RPBE ΔSCF on r2SCAN+rVV10 geometries predicts that a C atom (in CH3; bonded to 3 H, and to 2 Ir of the surface; one of 2 alike) of reacted SiMe3(NHSiMe3) (split into C4H13NSi2 (on Ir) and 2 × CH3 (on Ir)) on bare Ir(111) surface (adsorbed at a surface density of 0.98 × 10¹⁴ per cm²) (remark: not checked against measurements; other products may be lower) has a core-level C 1s binding-energy shift (relative to C bonded to 3 H and Si in gaseous SiMe3(NHSiMe3), after adding the adsorbate-free surface's work function) of 0.30 eV.
optB88-vdW//rev-vdW-DF2 gives the reaction AlCl* → Al* + Cl* on Al/Rh-terminated RhAl(110) precovered with 5.9 Cl per nm² (1.01 nm² cell) (remark: the same calculation in rev-vdW-DF2 missed its lab check on clean surfaces' barriers; any barrier to entering the layer is left out; only an estimate, as no saddle converged) a saddle-point energy with respect to the gaseous reactant of -1.02 eV.
HSE06 ΔSCF on r2SCAN+rVV10 geometries gives a C atom (in a molecule with no bond to the surface; bonded to H, 2 C and Mo; one of 12 alike) of intact adsorbed Mo(C6H6)2 on a-Al2O3 (7.2 OH/nm²) (adsorbed at a surface density of 0.90 × 10¹⁴ per cm²) (remark: not checked against measurements; one small patch, and a learned potential made the glass; the surface is metastable, as it has a lower form) a core-level C 1s binding-energy shift (relative to C bonded to H, 2 C and Mo in gaseous Mo(C6H6)2) of -0.70 eV.
rev-vdW-DF2 gives an ordered monolayer of the phosphonic acid C11H26NO3P (R-PO(OH)2 → RPO3H* + H*, R = 11-aminoundecyl, H* on a surface anion) on clean (001) surface of monoclinic HfO2 (3.79 molecules/nm², 1 per cell) (remark: not checked against measurements; the surface may rebuild to a lower form) an energy change per molecule on reaction of the gas with the uncoated surface (negative if energy is released) of -4.36 eV and an area-normalised energy of reaction between the uncoated substrate and the vapour (negative when exothermic) of -16.5 eV/nm².
r2SCAN on HSE06 geometries gives a pair made of Na at an interstitial site and a B atom occupying a Si lattice site in α-quartz SiO2 (space group P3221) (charge -1, spin 1/2, about C1 symmetry, nucleus: O with 2 Si at 1.61 to 1.71 Å, 1.71 Å from the atom with the most spin) (remark: this charge is never the stable one) a ¹⁷O quadrupole coupling constant of -3.50 MHz and a ∫(ρ↑ − ρ↓) dV over the atom's Voronoi cell of 0.146 electrons.
PBEsol on HSE06 geometries predicts that As on Si's site next to Sc on Si's site in 4H-SiC (space group P63mc) (4H polytype, charge +1, spin 1/2, on the hexagonal site of Si and the quasi-cubic site of Si, about Cs symmetry, nucleus: Si with 4 C at 1.86 to 1.88 Å, 1.86 Å from the atom with the most spin, mean of 2 alike) has a ∫(ρ↑ − ρ↓) dV over the atom's Voronoi cell of 0.006 electrons.
DFT (PBEsol) predicts that HfO2 in the tetragonal P42/nmc structure with Gd replacing 12.5% of the cations, charge-balanced by vacancies on 3.12% of the O sites (in-plane lattice fixed to the polar phase's (001) plane at 0% biaxial strain, most stable orientation of this phase, one Hf28Gd4O62 special quasirandom structure) (remark: the same calculation in r2SCAN+rVV10 missed its lab check; the tetragonal cell is distorted, and is tetragonal only on average) has a film energy relative to the polar orthorhombic phase (Pca2_1) film of 1.5 meV per formula unit.
r2SCAN meta-GGA predicts that Fe substituting for Hf at the cation-centred (111) coherent twin boundary in HfN (space group Fm-3m) has a Bader charge of Fe at the site nearest the fault plane of 0.84 e, a nearest-neighbour distance of Fe at the site closest to the fault plane of 2.35 Å, a Bader charge on Fe in the bulk-like region far from the fault of 0.96 e, a Fe nearest-neighbour distance far from the fault plane of 2.266 Å and a relaxation volume Ω_rel in the bulk-like region distant from the fault of -2.2 Å³.
r2SCAN meta-GGA gives a Cu atom occupying a Mg lattice site in ordered Mg0.125Zn0.875Se (space group F-43m) (ordered alloy) a Bader charge on Cu for defect charge state q = -1 of 0.40 e.
r2SCAN molecular dynamics predicts that the recoil ejection of Zn from the surface of bare wurtzite ZnO(10-10) (single trajectory, Zn bonded to 3 O atoms of the slab and 0.34 Å lower than the highest atom, given 9.847 eV of kinetic energy along the outward normal, 1.34 nm² supercell, T = 0 K) has a pull-back force on Zn at 9.73 fs of 2.44 eV/Å, a pull-back force on Zn at 20.5 fs of 3.90 eV/Å, a pull-back force on Zn at 32.82 fs of 4.24 eV/Å, a pull-back force on Zn at 45.03 fs of 2.63 eV/Å, a pull-back force on Zn at 62.19 fs of 2.28 eV/Å and a pull-back force on Zn at 83.18 fs of 2.03 eV/Å.
RPBE on rescaled r2SCAN geometries gives an added nitrogen atom in amorphous Ta50C25N25 (single cell, most stable site, neighbours Ta 2.10, 2.14, 2.15, 2.19, 2.25 Å, no ZPE) (remark: not checked against measurements; a learned potential made the glass) a dissolution energy per atom from gaseous N2 at the most stable site of -1.27 eV.
r2SCAN meta-GGA predicts that cleavage fracture on a (0001) plane decorated with Cd_Ru substitutional defects in Ru (space group P63/mmc) (1 Cd per 4 primitive in-plane unit cells (planar density 3.95 × 10¹⁴ cm⁻²), electrically neutral cell, fracture plane between layers initially 2.13 Å apart) (remark: r2SCAN probably overstates the clean faces' magnetism) has a normal traction T_n at rigid opening δ = 2.2 Å of 6.20 GPa.